DFT results

compound & case & theory & remark & ΔE_vac vs. the unmodified surface (referenced to the potential deep in the slab) [eV] \\
\hline
Si(111), with one H on each top Si atom, after replacing 7.8 H per nm² by F & 1.15 nm² cell & rev-vdW-DF2//r²SCAN+rVV10 & r2SCAN+rVV10 missed its lab check on level shifts & 1.85 \\
initially clean anatase TiO2(101) after adsorption of 0.9 HCl/nm² & 1.16 nm² slab cell & HSE06//r²SCAN+rVV10 & - & 0.31 \\
structurally rearranged fluorine-bearing amorphous HfO2 that has adsorbed 6.7 HF molecules per square nanometer & 1.20 nm² slab cell & HSE06//r²SCAN+rVV10 & a rebuilt layer, which a real surface needn't reach; one patch of a glass that a learned potential made & -0.56 \\
a rearranged form of bare β-Si3N4(0001), after replacing 0.7 N per nm² by 3 F each & 1.50 nm² cell & RPBE//r²SCAN+rVV10 & a rebuilt layer, which a real surface needn't reach & 0.27 \\
(0001) face of α-quartz (SiO2), originally adsorbate-free and capped by Si-O-Si bridges, with 1.4 × 10¹⁴ O atoms/cm² each replaced by 2 F & 1.44 nm² slab cell & HSE06//r²SCAN+rVV10 & - & 0.15 \\
hydroxylated wurtzite ZnO(0001) (5.6 bridging OH/nm²) with 5.5 OH/nm² exchanged for Cl & 1.08 nm² slab cell & RPBE//r²SCAN+rVV10 & the polar slab has an unscreened field & 2.98 \\
pristine monoclinic ZrO2(-111) slab after adding 10.5 HCl per nm² as adsorbate & 1.33 nm² slab cell & RPBE//r²SCAN+rVV10 & a rebuilt layer, which a real surface needn't reach & 0.63 \\